Simulation summary

We ran PBEsol on CuGaInO4 [No. 160] and found that its volume per atom is 12 Å³ per atom.